DFT results

With AM05+U, we obtain for ZnLiSb [P63mc] an effective mass of electrons of 0.31 m0. With DFT-PBEsol, we obtain for HgCd2MgTe4 [Pm] (uniaxial [010] strain of -2.25%) an effective mass of electrons of 0.06 m0. Calculations on AlGa3N4 [Pm] (-1.5% equibiaxial strain in (001)) with PBE+D3(BJ) yield an effective mass of electrons of 0.21 m0. With DFT-PBEsol, we obtain for Sr2ZrHfO6 [Fm-3m] an effective mass of electrons of 0.48 m0.